Simulation summary

a-SiO2 surface at a coverage of 4.1 OH/nm², band of the O-H stretch of hydrogen-bonded OH bonded to Si (the higher in wavenumber of 2 such; 2 modes per cell) at the reacting site after the step O-H* + SiMe3Cl → O-SiMe3* + HCl, 1.5 nm² cell by PBEsol (remark: one small patch, and a learned potential made the glass; the product may have lower forms) -> average bond length for the stretching mode 0.991 Å